DFT results

Crystal  Case  Method  Remark  Result
the aqueous equilibrium [Ru(H2O)6]³⁺ + C5H7O2⁻ ⇌ [Ru(C5H7O2)(H2O)4]²⁺ + 2 H2O  ligand, in any protonation state: acetylacetonate  r²SCAN-D4/SMD//B3LYP-D4 with 12 explicit outer waters  the same calculation in ωB97M-V/SMD missed its lab check; the method's mean absolute error on like measurements is 1.9 log units  base-10 logarithm of the binding constant K at 25 °C 18.7
complexation reaction [La(H2O)9]³⁺ + NH2OH = [La(NH2OH)(H2O)7]³⁺ + 2 H2O in water  ligand, in any protonation state: hydroxylamine  r²SCAN-D4/SMD//B3LYP-D4 with 12 explicit outer waters  the same calculation in ωB97M-V/SMD missed its lab check; the method's mean absolute error on like measurements is 1.9 log units  base-10 logarithm of the binding constant K at 25 °C 2.7
the aqueous equilibrium [In(NH3)4(H2O)2]³⁺ + NH3 ⇌ [In(NH3)5(H2O)]³⁺ + H2O  -  LC-ωPBE-D3(BJ)/SMD//B3LYP-D4 with no outer waters  the same calculation in ωB97M-V/SMD missed its lab check; the method's mean absolute error on like measurements is 8.8 log units  base-10 logarithm of the binding constant K at 25 °C 4.8
the aqueous equilibrium [Fe(H2O)6]³⁺ + CN⁻ ⇌ [Fe(CN)(H2O)5]²⁺ + H2O  ligand, in any protonation state: cyanide  PBE0-D3(BJ)/SMD//B3LYP-D4 with 12 explicit outer waters  the same calculation in ωB97M-V/SMD missed its lab check; the method's mean absolute error on like measurements is 2.2 log units; a structure keeps a stray imaginary mode  base-10 logarithm of the binding constant K at 25 °C 7.0
formation of [Ru(C2H3O2)(H2O)5]²⁺ from [Ru(H2O)6]³⁺ and C2H3O2⁻ in aqueous solution with release of H2O  ligand, in any protonation state: acetate  ωB97M-V/SMD//B3LYP-D4 with 12 explicit outer waters  this method missed its lab check; the method's mean absolute error on like measurements is 1.8 log units; a structure keeps a stray imaginary mode  base-10 logarithm of the binding constant K at 25 °C 5.4; standard Gibbs free energy of reaction at 25 °C -30.8 kJ/mol
[Cu(H2O)6]²⁺ + H2P2O7²⁻ = [Cu(H2P2O7)(H2O)5] + H2O (aqueous)  ligand, in any protonation state: pyrophosphate  PBE0-D3(BJ)/SMD//B3LYP-D4 with 12 explicit outer waters  the same calculation in ωB97M-V/SMD missed its lab check; the method's mean absolute error on like measurements is 2.2 log units  base-10 logarithm of the binding constant K at 25 °C 4.2
reaction [La(H2O)9]³⁺ + SO4²⁻ ⇌ [La(SO4)(H2O)7]⁺ + 2 H2O in aqueous solution  ligand, in any protonation state: sulfate  ωB97M-V/SMD//B3LYP-D4 with 12 explicit outer waters  this method missed its lab check; the method's mean absolute error on like measurements is 1.8 log units  base-10 logarithm of the binding constant K at 25 °C 2.1; standard Gibbs free energy of reaction at 25 °C -11.8 kJ/mol
[Cu(H2O)6]²⁺ + C3H4N2 = [Cu(C3H4N2)(H2O)4]²⁺ + 2 H2O (aqueous)  ligand, in any protonation state: imidazole  LC-ωPBE-D3(BJ)/SMD//B3LYP-D4 with no outer waters  the same calculation in ωB97M-V/SMD missed its lab check; the method's mean absolute error on like measurements is 8.8 log units  base-10 logarithm of the binding constant K at 25 °C 8.5